Simulation summary

| Compound | Case | Method | Remark | Elastic constant C11 [GPa] | Elastic constant C12 [GPa] | Elastic constant C13 [GPa] | Elastic constant C33 [GPa] | Elastic constant C44 [GPa] |
|---|---|---|---|---|---|---|---|---|
| GaN (wurtzite), Sb content 16.7% of cation sites | unstressed single-domain crystal, disorder represented by a single Ga40Sb8N48 quasirandom cell | PBEsol | not checked against measurements; the gap is narrow, which makes responses unsure | 275 | 104 | 92 | 287 | 74 |